r2SCAN meta-GGA run on Cs3VO4 in Imm2, on the lattice of Cs3TaO4 finished: average electron effective mass = 0.66 m0